First-principles data

- W<sub>2</sub>V<sub>3</sub>Mn<sub>3</sub>Li<sub>4</sub>O<sub>16</sub> (space group Cm): r2SCAN+U shear modulus of elasticity 62 GPa, Young's modulus E 156 GPa
- CrGaTeO<sub>6</sub> (space group P4<sub>2</sub>nm): HSE computed E<sub>g</sub>^dir 3.49 eV
- Ni<sub>6</sub>Sr<sub>3</sub>Si<sub>2</sub>P<sub>4</sub> (space group Immm): r²SCAN net magnetization 0.00 μB/atom
- Sc<sub>2</sub>SrTe<sub>4</sub> (space group Pnma), gap: own, wavelength: 589, thickness: 500: r2SCAN with independent particles and r2SCANh's gap, where absorption reaches 1 per μm (remark: 0.50 eV above the gap) optical absorption edge taken at α = 1 μm⁻¹ 1.74 eV